DFT results

We ran PBEsol on HSE06 geometries on a Si dangling bond (backed by two Si and one O) with P in place of the Si (charge 0; 0.5 Å into the Si from the interface; nearest its centre are P at 0.0 Å, O at 1.6 Å and Si at 2.3 Å) in a stack of Al2O3/Si(001) interface (remark: atoms' shifts narrowly missed their lab check; one small model of the interface) and found that its defect-induced O 1s core-level binding-energy shift without final-state effects, for an individual atom 3.7 Å from the defect centre is -0.02 eV, its mean defect-induced chemical shift of the silicon 2p binding energy (initial state, 3 atoms at 3.7 Å from the defect centre) is 0.00 eV, its defect-induced O 1s core-level binding-energy shift without final-state effects, for an individual atom 3.8 Å from the defect centre is -0.03 eV, its defect-induced Si 2p core-level binding-energy shift without final-state effects, for an individual atom 3.8 Å from the defect centre is 0.01 eV, its mean defect-induced chemical shift of the silicon 2p binding energy (initial state, 2 atoms at 3.9 Å from the defect centre) is 0.04 eV and its defect-induced O 1s core-level binding-energy shift without final-state effects, for an individual atom 4.0 Å from the defect centre is -0.03 eV.